Crystal & System & Theory & Remark & Result \\
\hline
α-BeO & Pd substitutional on Be & DD-RSH-CAM & this charge state isn't settled & distance from the Pd atom to its nearest neighbour, O (charge +3) 1.83 Å; displacement of the Pd atom from the lattice site (charge +3) 0.27 Å; distance from the Pd atom to its nearest neighbour, O (charge +2) 1.92 Å; displacement of the Pd atom from the lattice site (charge +2) 0.23 Å; distance from the Pd atom to its nearest neighbour, O (charge +1) 1.94 Å; displacement of the Pd atom from the lattice site (charge +1) 0.28 Å \\
initially clean Al(100) with 0.8 F atoms added per nm² & recoil ejection of F from the surface, topmost F, bonded to 2 Al atoms of the slab, initial velocity along the outward normal, 1.27 nm² supercell, T = 0 K & r2SCAN molecular dynamics & this method missed its lab check on differences between elements' cohesive energies; the fragment may still share charge with the slab where its flight was stopped & threshold recoil energy 5.77 eV; ratio of the threshold recoil energy to the frozen-atom removal energy 1.10 \\
the reaction Ni(CH2CHCH)* → Ni* + CH2CHCH* on Ni-terminated δ-Ni2Si(100) (axes b < a < c) precovered with 8.6 SiCl per nm² & 1.05 nm² cell & harmonic transition-state theory on rev-vdW-DF2 & this method missed its lab check on clean surfaces' barriers; the layer rearranges into a higher form than its reference, and a lower one may exist; the layer has a lower arrangement that the search missed; the barrier may be far too high, as the path may not begin at the reactant's lowest pose; the saddle has no imaginary mode on a rigid slab & log10 of the forward rate constant in s⁻¹ (200 °C) -11.1; log10 of the forward rate constant in s⁻¹ (300 °C) -6.9; log10 of the forward rate constant in s⁻¹ (400 °C) -4.0 \\
amorphous oxide with a metal composition of In:Ga:Zn = 3:2:1 & O atom (bonded to 2 In and 2 Zn; to 3 In and 2 Zn without the defect; 2.58 Å from the defect) at an O vacancy holding two H (charge +2; as one H on metal and a hydroxyl; the missing O was bonded to 1 In, 1 Ga and 1 Zn; nearest metals Zn at 1.9 Å, Ga at 1.9 Å, In at 2.3 Å, Ga at 3.3 Å and In at 3.7 Å) & r2SCAN meta-GGA & not checked against measurements; a learned potential made the glass; without the cell's charged background, about 0.2 eV higher per unit of positive charge; with the core hole its sign may differ & initial-state O 1s binding-energy shift (relative to its element's mean in the defect-free film) 0.32 eV; initial-state O 1s binding-energy shift (relative to the same atom without the defect) 0.42 eV \\
HF2⁻-mediated Si-Si bond rupture of SiF3-SiH2PH2 in aqueous solution, a cluster model of n-type (P-doped) Si & explicit solvation by 3 further H2O, 1 mol dm⁻³ etchant, associative mechanism as an alternative to the lowest route found & LC-ωPBE-D3(BJ)/SMD//B3LYP-D4 & this method missed its lab check; rough, as a constrained structure stands in for a saddle & Gibbs energy barrier at 25 °C (largest rise from the reactants or any minimum reached first) 75.4 kJ/mol \\
4H-SiC & complex of a Mg substitutional on Si and the F interstitial, 4H polytype, charge +1, spin 1, on the quasi-cubic site of Si, about Cs symmetry, nucleus: Si with 4 C at 1.85 to 1.89 Å, 1.85 Å from the atom with the most spin, mean of 2 alike, the higher in isotropic coupling's size of 2 such & HSE06 hybrid DFT & the isotropic part lacks core polarization & isotropic ²⁹Si hyperfine coupling a 14.5 MHz; axial ²⁹Si hyperfine coupling b (A∥ = a + 2b) -0.22 MHz \\
m-HfO2 & complex of an Y substitutional on Hf and a vacancy on the O sublattice, most stable geometry for each charge state & HSE06 hybrid DFT & the supercell may bias an open shell's anisotropy; not checked against measurements & slope of the formation energy with tensile biaxial strain in the (001) plane (charge 0) -56 meV/%; slope of the formation energy with tensile strain under uniaxial stress along [100] (charge 0) -31 meV/% \\
non-crystalline In-Zn oxide of metal composition In:Zn = 2:1 & O atom (neighbours Zn at 1.90 Å (which has 4 O), Zn at 1.93 Å (4 O), Zn at 1.97 Å (3 O), Zn at 1.98 Å (4 O); 2.95 Å from the defect) at interstitial H (charge -1; as H on metal; nearest metals Zn at 1.6 Å, Zn at 1.8 Å, Zn at 2.9 Å, In at 2.9 Å and In at 3.1 Å) & r2SCAN ΔSCF & not checked against measurements; a learned potential made the glass; usually not the lowest form at this charge; without the cell's charged background, about 0.2 eV higher per unit of positive charge & core-level O 1s binding-energy shift (relative to its element's mean in the defect-free film) 0.42 eV \\